DFT results

TASK on r2SCAN geometries predicts that 3C-SiC (F-43m) with Al on 3.7% of the Si sites (1.8×10²¹ cm⁻³) (periodic array of neutral dopants, at the undoped r2SCAN lattice, no spin-orbit coupling) (remark: the same calculation in HSE06 missed its lab check) has a rigid-band optical mass of the undoped host at the same hole density of 0.679 mₑ and an unscreened Drude plasma frequency of the pure host with equivalent rigid-band hole doping of 1.91 eV. ωB97M-V//ωB97X-D3(BJ) predicts that gaseous Fe(C6H6) (name: (benzene)iron) (remark: not checked against measurements; unsure, as CCSD(T) disagrees; spin-contaminated; a structure keeps a stray imaginary mode) has an adiabatic ionisation energy of 5.42 eV. RPBE//rev-vdW-DF2 gives the surface step AlH(N(CH₃)₃)* → AlH* + N(CH₃)₃* on the Al/Ni-terminated NiAl(110) surface (remark: this method puts whole depositions too far uphill) a reaction energy relative to isolated adsorbed species, without coadsorbate interactions of 0.22 eV. r2SCAN ΔSCF on r2SCAN+rVV10 geometries gives a C atom (in a molecule with no bond to the surface; bonded to O and Co; one of 2 alike) of intact adsorbed CoCp(CO)2 on SiO₂(101) (α-cristobalite, single SiOH: 4.9 nm⁻²) (adsorbate coverage of 0.61 per nm²) (remark: not checked against measurements) a core-level C 1s binding-energy shift (relative to C bonded to O and Co in gaseous CoCp(CO)2) of 0.37 eV, an initial-state part of the C 1s shift (relative to C bonded to O and Co in gaseous CoCp(CO)2) of 0.99 eV and a final-state (screening) part of the C 1s shift (relative to C bonded to O and Co in gaseous CoCp(CO)2) of -0.62 eV.